First-principles data

Formula	Symmetry	System	Method	Remark	Result
alpha-quartz SiO2	P3221	P on Si's site next to interstitial O, charge +1	DFT (r2SCAN)	such values missed their lab check; the frozen core may make Si's shifts 10 to 20% too large	initial-state Si 2p binding-energy shift from the perfect crystal (one atom 3.0 Å from the defect's centre) 0.90 eV; initial-state Si 2p binding-energy shift from the perfect crystal (one atom 3.1 Å from the defect's centre) 1.33 eV; initial-state Si 2p binding-energy shift from the perfect crystal (one atom 3.2 Å from the defect's centre) 1.40 eV; initial-state Si 2p binding-energy shift from the perfect crystal (one atom 3.4 Å from the defect's centre) 1.38 eV
a-InGaZnO (In:Ga:Zn = 1:1:2)	-	In atom (neighbours O at 2.03, 2.06, 2.13 and 2.14 Å; nearest metal Zn at 3.12 Å; 2.73 Å from the defect) at an O vacancy (charge +1; the missing O was bonded to 3 In and 1 Zn; nearest metals Zn at 1.9 Å, In at 2.1 Å, In at 2.4 Å, In at 2.7 Å and Zn at 3.6 Å)	HSE06 on r2SCAN geometries	a learned potential made the glass; it may ionize in a larger cell; this form is never the stable one in HSE06	net s spin on the atom (in its PAW sphere) 0.004 electrons; net p spin on the atom (in its PAW sphere) -0.001 electrons; net d spin on the atom (in its PAW sphere) 0.001 electrons
HCOOH on (2×1) Si0.5Ge0.5(100) with the dimer dangling bonds saturated by chlorine, one Cl per dimer atom	-	coverage 0.82 per nm², intact	r2SCAN+rVV10	one random arrangement of the alloy	shortest hydrogen bond (O-H···Cl, from the adsorbate's H to the acceptor) 2.16 Å; largest change in C-O bond length on adsorption -0.029 Å; largest change in O-H bond length on adsorption 0.013 Å; largest change in C-H bond length on adsorption -0.004 Å
molybdenite (MoS2)	P6_3/mmc	Hf atom occupying a Mo lattice site	DD-RSH-CAM	-	zero phonon line (hole capture at charge -2) 0.74 eV; relaxation energy (hole capture at charge -2) 0.02 eV; emission peak if radiative (hole capture at charge -2) 0.72 eV; emission width at 300 K (hole capture at charge -2) 0.08 eV
baddeleyite-type HfO2	-	defect pair of N in an interstitial position and N in an interstitial position, charge 0, C1 symmetry, atom: the other of the defect's two N, with 1 N and 4 Hf as neighbours	DFT (r2SCAN)	-	on-site force constant (stiffest axis, with all other atoms held) 116.8 eV/Å²; on-site force constant (middle axis, with all other atoms held) 11.3 eV/Å²; on-site force constant (softest axis, with all other atoms held) 4.96 eV/Å²
a-InGaZnO (In:Ga:Zn = 3:1:1)	-	O atom (bonded to 2 In, 1 Ga and 1 Zn; 3.55 Å from the defect) at an O vacancy holding one H (charge +1; as H on metal; the missing O was bonded to 3 In; nearest metals In at 2.1 Å, In at 2.1 Å, In at 2.1 Å, Ga at 3.5 Å and In at 3.8 Å)	LAK on r2SCAN geometries	such values missed their lab check; a learned potential made the glass	quadrupole coupling C_Q of ¹⁷O 2.48 MHz
bare anatase TiO2(101) slab	-	ordered monolayer of the alcohol C18H38O (R-OH → RO* + H*, R = octadecyl, H* on a surface anion)	BEEF-vdW on rev-vdW-DF2 geometries	this kind of calculation missed its lab check; at one density or more, protons moved, so the layer isn't quite the equation's product	packing density with the lowest energy per molecule (out of 2.58, 3.45 and 5.17) 3.45 molecules/nm²
WSi2	I4/mmm	freestanding 0.91 nm (110) film, 4 atomic layers, 300 K, current along [1-10]	PBEsol + non-self-consistent spin-orbit coupling on rescaled r2SCAN geometries	not checked against measurements	ballistic conductance per width 6.36 G₀/nm; ballistic conductance per cross-sectional area 0.542 ×10¹⁵ S/m²; ratio to the bulk's ballistic conductance per area 4.11; ratio to the bulk's conductivity (at the same constant relaxation time) 2.32
c-In2O3	-	K atom occupying an In lattice site, on the 8a site with 6 O neighbours at a mean 2.18 Å	DD-RSH-CAM	this charge state isn't settled	distance from the K atom to its nearest neighbour, O (charge -2) 2.52 Å; displacement of the K atom from the lattice site (charge -2) 0.00 Å
amorphous In-Zn oxide (In:Zn = 5:1)	-	In atom (neighbours O at 2.05, 2.07, 2.16, 2.17 and 2.22 Å; nearest metal Zn at 2.91 Å; 4.12 Å from the defect) at interstitial H (charge 0; as H on metal; nearest metals Zn at 1.7 Å, In at 2.1 Å, In at 3.0 Å, In at 3.1 Å and In at 3.2 Å)	LAK on r2SCAN geometries	a learned potential made the glass; the structure isn't a minimum in HSE06; the isotropic part lacks core polarization; this form is never the stable one in HSE06	isotropic ¹¹⁵In hyperfine coupling -48.4 MHz; principal ¹¹⁵In hyperfine value (smallest in size) -46.4 MHz; principal ¹¹⁵In hyperfine value (middle in size) -49.1 MHz; principal ¹¹⁵In hyperfine value (largest in size) -49.8 MHz
AlEt3 adsorbed on bare Ti(0001)	-	coverage 0.84 per nm², reacted: split into AlC6H9 (on Ti) and 6 × H (on Ti), 6 C-H bonds opened	rev-vdW-DF2	the same calculation in r2SCAN+rVV10 missed its lab check; the program warned about an electronic state; counts from the monomer, though the vapour can be largely dimers; other products may be lower	reactive adsorption energy from the gas (negative if exothermic) -8.10 eV
[MoO2Cl(OH)(H2O)2] dissolved in water	-	distorted octahedral, singlet	ωB97M-V/SMD//B3LYP-D4 with no outer waters	-	HOMO energy -10.716 eV; LUMO energy (may be a diffuse state) -0.351 eV; continuum solvation energy -135.0 kJ/mol; dipole moment 12.65 D
beta-Ga2O3	-	Ga vacancy, on the Ga site with 4 O neighbours at a mean 1.84 Å, net spin 3 μB at charge +2 and 2 μB at charge +1	hybrid DFT (HSE06)	the same atoms are lower as another defect; the spin is unsure; from an extrapolated curve; such values missed their lab check	relaxation energy (charge +2, from the geometry of charge +1) 1.05 eV; Huang Rhys factor (charge +2, from the geometry of charge +1) 28
gas-phase reaction Si(OMe)3(SMe) → Si(OMe)3 + SMe	-	-	a collision-limit estimate on CCSD(T)//PBE0-D3(BJ)	not checked against measurements	log10 of an upper bound on the high-pressure rate constant in s⁻¹ (200 °C) -24.1; log10 of an upper bound on the high-pressure rate constant in s⁻¹ (300 °C) -16.6; log10 of an upper bound on the high-pressure rate constant in s⁻¹ (400 °C) -11.3
a-InGaZnO (In:Ga:Zn = 5:1:3)	-	O atom (bonded to 4 In; 2.54 Å from the defect) at an O vacancy holding one H (charge +1; as H on metal; the missing O was bonded to 3 In and 1 Zn; nearest metals Zn at 1.8 Å, In at 2.2 Å, In at 2.3 Å, In at 2.5 Å and In at 3.6 Å)	DFT (r2SCAN)	not checked against measurements; a learned potential made the glass; without the cell's charged background, about 0.2 eV higher per unit of positive charge; with the core hole its sign may differ	initial-state O 1s binding-energy shift (relative to its element's mean in the defect-free film) 0.28 eV; initial-state O 1s binding-energy shift (relative to the same atom without the defect) 0.49 eV
a-InGaZnO4 (cooled at 270 K/ps) with interstitial O	-	at a site where it rests at charge 0 as a peroxide ion, with O bonded to Ga at 2.05 Å, and O bonded to Zn at 1.98 Å, In at 2.28 Å, In at 2.29 Å, Fermi level at the conduction band minimum, against ½O2	HSE06 (relaxed in HSE06)	a learned potential made the glass; not checked against measurements, and a related check on crystals missed; one site in one model; includes a lasting rearrangement of the glass; a lower form of another sort isn't counted	formation energy (charge -1) 0.40 eV
monoclinic ZrO2	P2_1/c	Bi atom occupying a Zr lattice site	hybrid DFT (HSE06)	-	distance from the Bi atom to its nearest neighbour, O (charge +1) 2.06 Å; displacement of the Bi atom from the lattice site (charge +1) 0.04 Å; distance from the Bi atom to its nearest neighbour, O (charge -1) 2.17 Å; displacement of the Bi atom from the lattice site (charge -1) 0.08 Å
clean Si(001)-(2×1)	-	reaction SiH3CH3(g) → SiH2CH3* + H* (dissociative adsorption) at neighbouring atoms of two dimers in one row (bare Si and bare Si), 2.36 nm² cell	transition-state theory on rev-vdW-DF2//r2SCAN+rVV10	r2SCAN+rVV10 missed its lab check on barriers; a state with two lone dangling bonds may have a lower, spin-polarized form	log10 of the rate constant of crossing the barrier in s⁻¹ (from the adsorbed state, 800 °C) 10.4; log10 of the rate constant of crossing the barrier in s⁻¹ (from the adsorbed state, 1000 °C) 10.7
L12 TaIr3	Pm-3m	-	DFT (r2SCAN)	not checked against measurements	share of the projected density of states at the Fermi level (Ta s orbitals) 2 %; share of the projected density of states at the Fermi level (Ta p orbitals) 1 %; share of the projected density of states at the Fermi level (Ta d orbitals) 10 %; share of the projected density of states at the Fermi level (Ir s orbitals) 3 %; share of the projected density of states at the Fermi level (Ir p orbitals) 4 %; share of the projected density of states at the Fermi level (Ir d orbitals) 81 %
zinc-blende GaAs	F-43m	As-vacancy-assisted migration of As-site N, path: the lowest for long-range travel, charge +1	DD-r2SCAN	a rival form or path lies close; the same calculation in r2SCAN missed its lab check	lowest principal value of the saddle's elastic dipole less the ground state's orientation average (positive if it expands the crystal) -3.5 eV; middle principal value of the saddle's elastic dipole less the ground state's orientation average (positive if it expands the crystal) 3.2 eV; highest principal value of the saddle's elastic dipole less the ground state's orientation average (positive if it expands the crystal) 13.2 eV
magnesium-doped HfO2 in the polar Pca2_1 phase, Mg on 3.12% of cation sites with compensating V_O on 1.56% of O sites	-	(111) film at +2% biaxial strain, one quasi-random Hf31MgO63 cell, lowest unconstrained path found for polarization reversal in 32 formula units	r2SCAN+rVV10	not checked against measurements; the path passes a structure below both polar states	switching barrier 29.4 meV per formula unit
clean Si(001)-(2×1) surface, εxx = εyy = +3.0%	-	reaction Ga (adatom) + Si (top layer) → Ga (top layer) + Si (adatom) (an adatom's exchange into the top layer), 2.51 nm² cell	rev-vdW-DF2//r2SCAN+rVV10	not checked against measurements; a bare dimer is flat rather than buckled in some state; its electronic state is in doubt; on this stretched face a flat dimer may be lower	reaction energy 0.27 eV
elementary step CH3C(C)CC(CH2)CH2* + * → CH3C(C)CC(CH)CH2* + H* on Ru(10-15)	-	-	r2SCAN+rVV10//rev-vdW-DF2	not checked against measurements	reaction energy (each species adsorbed separately) -0.15 eV
TiC(001)/P4mm-BaTiO3(001)/TiC(001) capacitor under short-circuit boundary conditions	-	16 cation planes thick, ending in TiO2 below and BaO above, rock-salt TiC strained to fit the film, abrupt single-domain model, polarized away from the top interface, planes counted from the interface that the polarization points away from	r2SCAN+rVV10	not checked against measurements; the electrode is strained by up to 8.2%	mean cation Bader charge in cation plane 1 1.50 e; mean cation Bader charge in cation plane 2 2.27 e; mean cation Bader charge in cation plane 3 1.56 e; mean cation Bader charge in cation plane 4 2.28 e; mean cation Bader charge in cation plane 5 1.56 e; mean cation Bader charge in cation plane 6 2.28 e
monoclinic (P21/c) Hf0.5Zr0.5O2	-	clamped to the polar phase's (111) plane at +2% biaxial strain, in its own lowest orientation, one quasi-random Hf16Zr16O64 cell	DFT-PBEsol	not checked against measurements	energy relative to the polar Pca21 film -21.6 meV per formula unit
clean InP(110)	-	reaction Si (adatom) + In (top layer) → Si (top layer) + In (adatom) (incorporation of an adatom), 1.47 nm² cell	r2SCAN+rVV10	-	mean length of the Si atom's bonds to the host (as an adatom) 2.51 Å; mean length of the Si atom's bonds to the host (in the top layer) 2.42 Å
Hf(NEtMe)4 adsorbed on a free monolayer of WSe2	-	coverage 0.66 per nm², intact	rev-vdW-DF2//r2SCAN+rVV10	not checked against measurements	adsorption energy (negative if bound) -0.79 eV
Hf	P6_3/mmc	vacancy-mediated migration of Cu, on Hf's site, paired with a vacancy of Hf	DFT (r2SCAN)	-	magnetic moment of Cu (at the transition state) 0.0 μB; relaxation volume (at the transition state) -14.6 Å³; shortest Cu-Hf distance (at the transition state) 2.61 Å
PtSi	Pnma	free-standing 1.12 nm thick (100) film, 16 atomic layers, both faces Si-terminated and cut 0.96 Å above the next Pt layer, 300 K, current along [010]	RPBE on rescaled r2SCAN geometries	not checked against measurements	ballistic conductance per width (Fermi level shifted by -0.2 eV) 6.54 G₀/nm; ballistic conductance per width (Fermi level shifted by -0.1 eV) 6.22 G₀/nm; ballistic conductance per width (Fermi level shifted by +0.1 eV) 5.75 G₀/nm; ballistic conductance per width (Fermi level shifted by +0.2 eV) 5.37 G₀/nm
homogeneous gas reaction in which TiBr4 and AlCl3 swap ligands to yield TiBr3Cl and AlBrCl2	-	-	ωB97M-V//ωB97X-D3(BJ)	not checked against measurements	reaction enthalpy at 298 K 0.6 kJ/mol; Gibbs energy of reaction at 100 °C and 1 bar -8.3 kJ/mol; Gibbs energy of reaction at 200 °C and 1 bar -10.9 kJ/mol; Gibbs energy of reaction at 300 °C and 1 bar -13.5 kJ/mol; Gibbs energy of reaction at 400 °C and 1 bar -16.1 kJ/mol
CH2CHCHC adsorbed on Si-terminated Mo3Si(110)	-	-	optB88-vdW//rev-vdW-DF2	the same calculation in rev-vdW-DF2 missed its lab check	formation energy (against CH4(g) and H2(g)) 4.05 eV
adsorbate-free W(110)	-	Cl atom (bonded to 3 W of the surface) of adsorbed atomic Cl, coverage 0.88 per nm²	PBEsol ΔSCF on r2SCAN+rVV10 geometries	not checked against measurements	core-level Cl 2p3/2 binding-energy shift (relative to Cl bonded to H in gaseous HCl, after adding the adsorbate-free surface's work function) -2.81 eV